Computed values

1. MoGe2 (space group P6222): r2SCAN meta-GGA average QTAIM atomic volume of Mo 15.1 Å^3, average QTAIM atomic volume of Ge 15.0 Å^3
2. hexagonal InPtEr (space group P-62m): r2SCAN meta-GGA average QTAIM atomic volume of Er 15.7 Å^3, average QTAIM atomic volume of Pt 27.0 Å^3, average QTAIM atomic volume of In 20.7 Å^3
3. rhombohedral InPd6Ba2Sb (space group R-3m): r2SCAN meta-GGA average QTAIM atomic volume of Ba 29.4 Å^3, average QTAIM atomic volume of Pd 23.8 Å^3, average QTAIM atomic volume of In 21.5 Å^3, average QTAIM atomic volume of Sb 23.8 Å^3
4. tetragonal Bi4MgLa2 (space group P-4m2): r2SCAN+rVV10 average QTAIM atomic volume of La 25.1 Å^3, average QTAIM atomic volume of Mg 8.8 Å^3, average QTAIM atomic volume of Bi 42.3 Å^3
5. tetragonal Ru4CoZr5 (space group P4/mmm): r2SCAN meta-GGA average QTAIM atomic volume of Zr 13.4 Å^3, average QTAIM atomic volume of Co 18.4 Å^3, average QTAIM atomic volume of Ru 21.7 Å^3
6. Ag4Zn3Al (space group P4/mmm): r2SCAN meta-GGA average QTAIM atomic volume of Ag 18.7 Å^3, average QTAIM atomic volume of Zn 13.2 Å^3, average QTAIM atomic volume of Al 10.8 Å^3
7. cubic RuMn4Mo (space group F-43m): r2SCAN meta-GGA average QTAIM atomic volume of Mo 15.9 Å^3, average QTAIM atomic volume of Mn 11.4 Å^3, average QTAIM atomic volume of Ru 17.8 Å^3
8. tetragonal CuPd7P2 (space group I4/mmm): r2SCAN meta-GGA average QTAIM atomic volume of Pd 15.8 Å^3, average QTAIM atomic volume of Cu 11.8 Å^3, average QTAIM atomic volume of P 12.5 Å^3